DFT results

PBEsol on HSE06 geometries predicts that a pair made of a substitutional zinc dopant and iron in an interstitial position (Zn_Si–Fe_i) in Si (charge 0, spin 2, about Cs symmetry, nucleus: Si with 3 Si at 2.34 to 2.35 Å, 1 Zn at 2.43 Å and 1 Fe at 2.74 Å, 2.74 Å from the atom with the most spin) has a net spin within the atom's Voronoi cell of 0.074 electrons.

DFT-HSE06 predicts that tantalum in an interstitial position (Ta_i) in 4H-SiC in P6_3mc (4H polytype, charge 0, spin 1/2, about C3v symmetry, nucleus: Ta with 6 C at 2.19 to 2.36 Å and 6 Si at 2.25 to 2.48 Å, part of the defect and with the most spin) has a net spin within the atom's Voronoi cell of 0.380 electrons, a Ns↑ − Ns↓ in the atom's PAW sphere of 0.054 electrons, a p-projected spin magnetization within the atom's PAW sphere of 0.001 electrons and a d contribution to the site's PAW-sphere spin magnetisation of 0.357 electrons.